ωB97X-D3(BJ) predicts that the transition state of the gas-phase oxidative addition Pt(CH3)2(cod) + H2S → PtH(CH3)2(cod)(SH) (singlet path; cod: 1,5-cyclooctadiene) has a r(S–H) for the bond being broken of 1.59 Å, a S–H Mayer BO (bond being broken) of 0.52, a forming Pt–S bond length of 2.46 Å, a Mayer bond order of the developing platinum–sulfur bond of 0.58, a forming Pt–H bond length of 1.67 Å and a Mayer bond order of the developing platinum–hydrogen bond of 0.48.